DFT results

formula  system  theory  remark  result
bare TiN(100) surface  reaction [C6H6N]* + Ru(chd)(CO)3 → [C6H6N]Ru(chd)(CO)2* + CO (Ru(chd)(CO)3 = tricarbonyl(1,3-cyclohexadiene)ruthenium) at a full inhibitor layer of aniline (bound by aniline → C6H6N* + ½ H2; 4.5 per nm²), A = 1.78 nm² per cell  r2SCAN+rVV10  not checked against measurements; from a constrained structure, not a true saddle  apparent barrier (transition state vs. separated reactants) 4.30 eV; transition-state energy relative to the adsorbed state 4.80 eV
non-crystalline SiO2 with 4.1 surface OH groups per square nanometer  reaction O-H* + Ru(EtCp)2 → O-Ru(EtCp)* + EtCpH (Ru(EtCp)2 = bis(ethylcyclopentadienyl)ruthenium) at a full inhibitor layer of (tert-butyl)(dimethylamino)dimethylsilane (bound by SiMe2(tBu)(NMe2) + H* → SiC6H15* + C2H7N; 2.1 per nm²), A = 1.45 nm² per cell  r2SCAN+rVV10  not checked against measurements; one patch of a glass that a learned potential made; the slab has a lower form  reaction energy from the separated reactants to the adsorbed products 1.49 eV
hydroxyl-covered (-111) face of monoclinic-phase HfO2 with 2.3 singly coordinated and 2.3 bridging OH species per nm²  HfCl4 adsorbed on a full inhibitor layer of butanethiol (bound by BuSH + OH* → C4H9S* + H2O; 3.8 per nm²), A = 1.31 nm² per cell  transition-state theory on HSE06-D3(BJ)//r2SCAN+rVV10  not checked against measurements; it binds more strongly between the inhibitors; rates may be too high at low temperature; with estimated vibrations  Arrhenius desorption activation energy of the intact molecule at 250 °C 1.24 eV; log10 of the rate coefficient for molecular desorption in s⁻¹ at 150 °C 3.6; log10 of the rate coefficient for molecular desorption in s⁻¹ at 250 °C 6.5; log10 of the rate coefficient for molecular desorption in s⁻¹ at 350 °C 8.4
bare W(110)  reaction AlMe2(OiPr) → AlMe(OiPr)* + Me* (AlMe2(OiPr) = isopropoxodimethylaluminium) at a full inhibitor layer of butanethiol (bound by BuSH → C4H9S* + ½ H2; 6.1 per nm²), 1.48 nm² cell  optB88-vdW//r2SCAN+rVV10  not checked against measurements; the inhibitors move aside, over an unknown barrier  reaction energy from the separated reactants to the adsorbed products 3.07 eV
clean (0001) surface of ruthenium  reaction [C4H9S]* + Ru(acac)2(CO)2 → [C4H9S]Ru(acac)2(CO)* + CO (Ru(acac)2(CO)2 = bis(acetylacetonato)dicarbonylruthenium) at a full inhibitor layer of butanethiol (bound by BuSH → C4H9S* + ½ H2; 5.7 per nm²), less one molecule per cell,, A = 1.57 nm² per cell  r2SCAN+rVV10  not checked against measurements; from a constrained structure, not a true saddle  apparent barrier (transition state vs. separated reactants) 4.01 eV; transition-state energy relative to the adsorbed state 4.78 eV
clean (100) surface of copper  reaction Ru(tmm)(CO)3 → Ru(tmm)(CO)2* + CO* (Ru(tmm)(CO)3 = tricarbonyl(trimethylenemethane)ruthenium), 10 Pa gas pressure, 1.01 nm² cell  transition-state theory on r2SCAN+rVV10  this method missed its lab check on sticking probabilities; a higher saddle may lie on the way; the adsorbed molecule has a nearly broken bond  Arrhenius Ea of the reaction from the adsorbed state at 250 °C 0.84 eV; log10 of the first-order pre-exponential factor for reaction of the adsorbed species in s⁻¹ at 250 °C 12.6; log10(k/s⁻¹) from the adsorbed state at 250 °C 4.6; log₁₀ of the forward reaction rate per surface site (s⁻¹) at 250 °C, back reaction ignored 4.0